r2SCAN meta-GGA gives a (0 0 1)-oriented Ti2AlO5 surface (Cmcm, no. 63) (14.5 Å film) an electronic density of states near the Fermi level (within about 0.2 eV) of 0.526 states/eV per atom.
r2SCAN meta-GGA gives the (001) surface of FePd3Cu (Cmcm) (7.7 Å film) an electronic density of states near the Fermi level (within about 0.2 eV) of 0.603 states/eV per atom, a spin polarization P close to the Fermi level of -53.57 % and a maximum site-projected spin moment of 3.474 μB.
SOGGA predicts that a (1 0 1)-oriented CsCuF3 surface (P4/mbm, no. 127) (11.7 Å film) has an electronic density of states near the Fermi level (within about 0.2 eV) of 0.270 states/eV per atom, a spin polarization P close to the Fermi level of 1.72 % and a maximum site-projected spin moment of 0.458 μB.
DFT (PBEsol) gives a (1 0 0)-oriented Hf6CN5 surface (C2/m, no. 12) (20.3 Å film) an electronic density of states near the Fermi level (within about 0.2 eV) of 0.264 states/eV per atom.